DFT results

## cubic RhP3 (space group Im-3), ruthenium atom occupying a rhodium lattice site (RuRh), 1 in 8
OFR2 results
near-Fermi-level density of states (DOS, window half-width ≈ 0.4 eV): 0.124 states/eV per atom

## monoclinic Rh3Ni2CuAl6 (space group C2/m)
r²SCAN results
near-Fermi-level density of states (DOS, window half-width ≈ 0.4 eV): 0.430 states/eV per atom

## tetragonal MnPd5S (space group P4/mmm)
GGA-PBEsol results
near-Fermi-level density of states (DOS, window half-width ≈ 0.4 eV): 0.443 states/eV per atom
spin polarisation in the vicinity of the Fermi level: 16.65 %
maximum local spin moment: 4.134 μB

## tetragonal Zr4IrGa (space group I422), neutral iridium-site vacancy (VIr), 24-atom cell
GGA-PBEsol results
near-Fermi-level density of states (DOS, window half-width ≈ 0.4 eV): 1.075 states/eV per atom

## trigonal Nb2Mo6C3N5 (space group P3m1)
HSE results
near-Fermi-level density of states (DOS, window half-width ≈ 0.4 eV): 0.240 states/eV per atom

## monoclinic Mg3Cu8In (space group Cm), neutral copper-site vacancy (VCu) (site 6 of 6), 36-atom cell
GGA-PBEsol results
near-Fermi-level density of states (DOS, window half-width ≈ 0.4 eV): 0.388 states/eV per atom

## tetragonal Sc2TiSnN (space group P4/mmm), iron atom occupying a tin lattice site (FeSn), 25% Fe
WC results
near-Fermi-level density of states (DOS, window half-width ≈ 0.4 eV): 0.666 states/eV per atom

## tetragonal TiCoSi (space group P4/nmm), neutral antisite cobalt on the titanium sublattice (CoTi), 24-atom cell
r²SCAN results
near-Fermi-level density of states (DOS, window half-width ≈ 0.4 eV): 0.597 states/eV per atom
spin polarisation in the vicinity of the Fermi level: -0.53 %
total magnetic moment per cell: 2.762 μB
maximum local spin moment: 1.844 μB

## rhombohedral La2Ir3Ga (space group R-3m), neutral lanthanum-site vacancy (VLa), 24-atom cell
HSE results
near-Fermi-level density of states (DOS, window half-width ≈ 0.4 eV): 0.415 states/eV per atom

## tetragonal Ca2PdZn4Si3 (space group P-4m2), strontium atom occupying a calcium lattice site (SrCa), 1 in 8
HSE results
near-Fermi-level density of states (DOS, window half-width ≈ 0.4 eV): 0.258 states/eV per atom

## cubic Fe3Ga (space group Pm-3n), silicon atom occupying a gallium lattice site (SiGa), 1 in 8
BEEF-vdW results
near-Fermi-level density of states (DOS, window half-width ≈ 0.4 eV): 0.680 states/eV per atom
spin polarisation in the vicinity of the Fermi level: -15.83 %
total magnetic moment per cell: 51.24 μB
maximum local spin moment: 2.230 μB

## Sr3NiAg (space group P-1), neutral B interstitial, 30-atom cell
r2SCAN+rVV10 results
near-Fermi-level density of states (DOS, window half-width ≈ 0.4 eV): 0.752 states/eV per atom

## BaPtSn3 (space group I4mm)
optB88-vdW results
near-Fermi-level density of states (DOS, window half-width ≈ 0.4 eV): 0.350 states/eV per atom

## L12 Fe3Pt (space group Pm-3m), Au substituting for Pt, 1 in 8
AM05 results
near-Fermi-level density of states (DOS, window half-width ≈ 0.4 eV): 1.130 states/eV per atom
spin polarisation in the vicinity of the Fermi level: -53.77 %
total magnetic moment per cell: 67.31 μB
maximum local spin moment: 2.687 μB

## ScHfZr2 (space group Pnma), Ta substituting for Zr (site 2 of 2), 1 in 16
r²SCAN results
near-Fermi-level density of states (DOS, window half-width ≈ 0.4 eV): 0.908 states/eV per atom

## hexagonal BaPtZn (space group P6_3/mmc)
BEEF-vdW results
near-Fermi-level density of states (DOS, window half-width ≈ 0.4 eV): 0.433 states/eV per atom

## cubic NbRhCu4 (space group F-43m)
GGA-PBEsol results
near-Fermi-level density of states (DOS, window half-width ≈ 0.4 eV): 0.404 states/eV per atom

## monoclinic Hf5Ta2C7 (space group C2/m)
HSE results
near-Fermi-level density of states (DOS, window half-width ≈ 0.4 eV): 0.174 states/eV per atom

## TiTaGe (space group P31m), neutral Ta vacancy, 27-atom cell
AM05 results
near-Fermi-level density of states (DOS, window half-width ≈ 0.4 eV): 0.624 states/eV per atom

## FeZrAs2 (space group P4/nmm), neutral As-on-Fe antisite, 32-atom cell
r²SCAN results
near-Fermi-level density of states (DOS, window half-width ≈ 0.4 eV): 0.580 states/eV per atom

## tetragonal TiFeO4 (space group I-4m2)
DFT-LDA results
near-Fermi-level density of states (DOS, window half-width ≈ 0.4 eV): 0.503 states/eV per atom
spin polarisation in the vicinity of the Fermi level: -57.41 %
maximum local spin moment: 2.472 μB

## ZrIrNiAl (space group F-43m), Zn substituting for Al, 1 in 8
GGA-PBEsol results
near-Fermi-level density of states (DOS, window half-width ≈ 0.4 eV): 0.645 states/eV per atom

## trigonal Mg3Y3RhPd2 (space group P31m), neutral boron at an interstitial site (B_i), 27-atom cell
HISS results
near-Fermi-level density of states (DOS, window half-width ≈ 0.4 eV): 0.527 states/eV per atom

## triclinic NbReS4 (space group P-1), vanadium atom occupying a niobium lattice site, 1 in 6
r2SCAN+D3(BJ) results
remark: doubtful: the cells may differ in a second way, such as a distortion that only some of them made, so their differences needn't come from the stated change
near-Fermi-level density of states (DOS, window half-width ≈ 0.4 eV): 0.296 states/eV per atom